We ran HSE06 on Ta2Pt2GaAl (Cmcm) and found that its magnetization M is 0.00 μB per atom.
When NiSi2P3 (Cmc21) is calculated with r2SCAN, the magnetization M is 0.00 μB per atom.
When Ag2TeBr6 (R-3) is calculated with r2SCAN+rVV10, the magnetization M is 0.00 μB per atom.
When orthorhombic AgSe₂Tb (#19) is calculated with r2SCAN (remark: 4f moments left out), the magnetization M is 0.00 μB per atom.
When monoclinic Dy₃S₆Sc₂ (#12) is calculated with PBEsol (remark: 4f moments left out), the magnetization M is 0.00 μB per atom.
When CoTeCl (C2/m) is calculated with r2SCAN+rVV10, the magnetization M is 0.00 μB per atom.
When hexagonal HfPr₃Sb₅ (#193) is calculated with r2SCAN+rVV10 (remark: 4f moments left out), the magnetization M is 0.00 μB per atom.
When AcRuSi (P4/nmm) is calculated with r2SCAN (remark: the magnetic order is undecided), the magnetization M is 0.03 μB per atom.